DFT results

Ni2STaTe2 (No. 11) by r²SCAN+rVV10 → volume per atom 21.1 Å3/atom